First-principles data

Compound & Space group & Theory & Result \\
\hline
Ag$_6$VF$_{12}$ & R$\bar{3}$ & r2SCAN & average Ag Bader charge 0.94 e; average V Bader charge 2.49 e; average F Bader charge -0.68 e \\
NiPd$_2$Cu & P4/mmm & r2SCAN & mean Ni Bader volume 11.0 Å3; mean Pd Bader volume 15.3 Å3; mean Cu Bader volume 10.8 Å3 \\